PBE+U predicts that Tl2Co2O3 (#96) has a unit-cell edge length a of 6.424 Å and a unit cell dimension c of 10.83 Å.

DFT-LDA predicts that tetragonal MoB (-2.4% biaxial strain in the (001) plane) has a unit-cell edge length a of 3.016 Å, a unit cell dimension c of 17.12 Å, a density ρ of 9.106 g/cm3, a mean NN distance of 2.036 Å, a smallest first-neighbour distance of boron of 1.819 Å and a maximum distance from B to its first-shell neighbors of 1.819 Å. Measurements on unstrained MoB (MoB type, I41/amd) find a = 3.11 Å. Measurements on unstrained MoB (α, I41/amd) find a density of 8.8 g/cm³.